Simulation summary

Q: What does DFT-r2SCAN give for germanium replacing nitrogen (Ge<sub>N</sub>) (site 2 of 2) in anti-bixbyite trimagnesium dinitride (sublattice concentration 1/16)?
A: The a-axis length is 10.11 Å, the ⟨d⟩ from the doped site to its 6 NNs is 2.476 Å and the per-atom volume change ΔV/V<sub>0</sub> is 5.314 %.

Q: What does DFT-PBEsol give for Sc substituting for Co in L10 CoPt [P4/mmm] (1 in 16)?
A: The a-axis length is 2.670 Å, the unit cell dimension c is 3.695 Å, the ⟨d⟩ from the doped site to its 12 NNs is 2.711 Å and the per-atom volume change ΔV/V<sub>0</sub> is 1.691 %.

Task: estimate the DFT-r2SCAN result for Sr<sub>2</sub>Ag<sub>4</sub>In<sub>3</sub>Al [P-4m2].
Answer: a-axis length 4.611 Å and unit cell dimension c 11.56 Å

Q: What does DFT-PBEsol give for zinc replacing tin (Zn<sub>Sn</sub>) in Fe<sub>3</sub>Sn [P6<sub>3</sub>/mmc] (sublattice concentration 1/6)?
A: The a-axis length is 5.307 Å, the unit cell dimension c is 4.230 Å, the ⟨d⟩ from the doped site to its 12 NNs is 2.622 Å and the per-atom volume change ΔV/V<sub>0</sub> is -2.198 %.

Q: What does DFT-r2SCAN give for SrLa2InN [P2/m]?
A: The a-axis length is 5.136 Å, the cell length b is 5.136 Å and the unit cell dimension c is 5.252 Å.

Task: estimate the DFT-r2SCAN result for Ta2TiSi3C6 [P3m1].
Answer: a-axis length 3.209 Å and unit cell dimension c 16.23 Å

Q: What does DFT-r2SCAN give for IrAgBi<sub>2</sub>O<sub>8</sub> [P2/m]?
A: The a-axis length is 4.753 Å, the cell length b is 6.964 Å and the unit cell dimension c is 4.788 Å.

Task: estimate the DFT-r2SCAN result for Rb<sub>2</sub>GeAs<sub>2</sub> [Ibam].
Answer: a-axis length 7.326 Å, cell length b 13.96 Å and unit cell dimension c 6.608 Å